Task: estimate the GGA-PBE result for TaAl₂B₆ [R3̄m] (remark: doubtful: the cell and its end members may not have kept one structure).
Answer: energy of mixing from AlB2 and TaB2 in the P6/mmm structure 24.76 meV/atom